DFT results

[r²SCAN shifted to the HSE06 gap] Os2SrLi2O7 (space group I4/mmm): refractive index at 589 nm (across c) = 3.69, refractive index at 589 nm (along c) = 2.72
[r²SCAN] YFe3Si2 (space group P6/mmm): field gradient Vzz (Y) = 0.02 ×10²¹ V/m², field gradient Vzz (Fe) = -1.81 ×10²¹ V/m², field gradient's asymmetry (Fe) = 0.78, field gradient Vzz (Si) = -4.57 ×10²¹ V/m², field gradient's asymmetry (Si) = 0.00